Simulation summary

[LDA on r2SCAN+rVV10 geometries] freestanding (101)-oriented Hf0.5Zr0.5O2 thin film 8 cation layers thick, cut from the ferroelectric orthorhombic Pca2_1 phase, polar axis c, Hf and Zr in alternate planes, with 4 H2O taken up on each face per 37 Å² cell (remark: not checked against measurements): energy of the crystal that it was cut from relative to the bulk monoclinic (P21/c) phase = 43.3 meV per cation
[one-shot HSE06 on r2SCAN+rVV10 orbitals and geometries] a free-standing (100) film of 8 cation layers cut from tetragonal (P42/nmc) HfO2, indexed on a 3.6 × 3.6 × 5.2 Å cell, with 3 × (O replaced by NH) on each face per 37 Å² cell (remark: not checked against measurements): energy of the crystal that it was cut from relative to the bulk monoclinic (P21/c) phase = 155.5 meV per cation
[one-shot HSE06 on r2SCAN+rVV10 orbitals and geometries] freestanding (101)-oriented ZrO2 thin film 4 cation layers thick, cut from the ferroelectric orthorhombic Pca2_1 phase, polar axis c, 1×2 cell, with 1 × (O²⁻ added on the positive face and O²⁻ taken off on the negative face) per 74 Å² cell (remark: not checked against measurements): energy of the crystal that it was cut from relative to the bulk monoclinic (P21/c) phase = 62.4 meV per cation